- Zr₂AlN MAX phase: DFT (PBEsol) net magnetic moment 0.00 μB per atom
- tetragonal Cd₂OS in I-42d, tetragonal: hybrid DFT (HSE06) volume 20.3 Å³ per atom
- monoclinic V₅Te₄(40-3) surface in C2/m, monoclinic: DFT (r2SCAN) surface energy 0.34 J/m²
- hexagonal In₂AlN₃ in P6₃mc, hexagonal, nonmagnetic calculation: DFT (r2SCAN) formation energy -0.50 eV per atom
- rhombohedral BaAl₂H₈ in R-3m, rhombohedral: DFT (r2SCAN) mean energy to give off all its H2 0.62 eV per molecule, mass that it can give off as H2 4.05 %
- rhombohedral PrInTe₂(0001) surface in R-3m, rhombohedral: r²SCAN+rVV10 (remark: 4f levels left out) ionization potential 4.03 eV
- cubic Ti₂TaSn in Fm-3m, cubic: DFT (r2SCAN) density 9.21 g/cm³, energy above competing phases 83 meV/atom, cohesive energy 5.36 eV/atom, states at Fermi level 0.90 per eV per atom
- monoclinic Tl₂Cr₃Te₆ in C2/m, monoclinic: r²SCAN+rVV10 formation energy -0.41 eV per atom
- tetragonal Ir₃Ge(103) surface in I4/mcm, tetragonal: DFT (r2SCAN) work function 4.99 eV
- tetragonal Ta₃Se₂ in I4/mmm, tetragonal: PBEsol+DMFT at 600 K with a fixed double counting, paramagnetic paramagnet's gap by DMFT 0.0 eV, mass enhancement by DMFT 1.07, electronic heat capacity coefficient γ by DMFT, per formula unit 5.0 mJ/(mol K²), instantaneous local moment by DMFT 1.67 μB, lasting local moment by DMFT 0.07 μB
- MgMn2SnO6 in R3: r²SCAN+U volume 10.8 Å³ per atom
- monoclinic Ba₃Sr₄O₇ in C2/m, monoclinic: hybrid DFT (HSE06) calculated least direct gap 4.09 eV, density 5.51 g/cm³, energy above competing phases 22 meV/atom
- monoclinic MnGaF₅ in C2/c, monoclinic: r²SCAN+U shear modulus 36 GPa, Young's modulus 95 GPa
- Sb4S5Cl2 in Pnma: r²SCAN+rVV10 calculated band gap 1.89 eV
- beta-CsBiS₂ in P2₁/c, monoclinic: hybrid DFT (HSE06) calculated least direct gap 2.53 eV, calculated band gap with spin-orbit coupling 2.10 eV [measured: band gap 1.43 eV (β, CsSbS2 type)]
- tetragonal GaCr₃S₆ in I4₁/amd, tetragonal: DFT (r2SCAN) density 3.75 g/cm³, energy above competing phases -6 meV/atom, cohesive energy 4.11 eV/atom
- Si3As4 in P-43m: r²SCAN+rVV10 net magnetic moment 0.00 μB per atom
- Ba2La2Co4O11 in Pmmm: r²SCAN+U volume 12.8 Å³ per atom
- rhombohedral SrPaCl₆ in R-3, rhombohedral: r²SCAN+rVV10 (remark: the magnetic order is undecided) largest atomic moment 0.93 μB, magnetisation 0.05 T, lead of parallel spins over the best other order 0.0 meV per magnetic atom
- tetragonal Zr₂Ni₃P₄ in P-4m2, tetragonal: DFT (r2SCAN) density 6.41 g/cm³, energy above competing phases 83 meV/atom, cohesive energy 5.26 eV/atom, states at Fermi level 0.24 per eV per atom
- monoclinic Rb₂B₂Se₇ in C2/c, monoclinic: DFT (r2SCAN) shear modulus 7 GPa, Young's modulus 19 GPa
- Ba3P6O6N8 in P-3: DFT (r2SCAN) bulk modulus 96 GPa
- tetragonal ordered K₀.₅Na₀.₅OH in I4/mcm, tetragonal: DFT (r2SCAN) shear modulus 16 GPa, Young's modulus 42 GPa
- monoclinic CuCdAlTe₃ in Cm, monoclinic: r²SCAN+rVV10 bulk modulus 52 GPa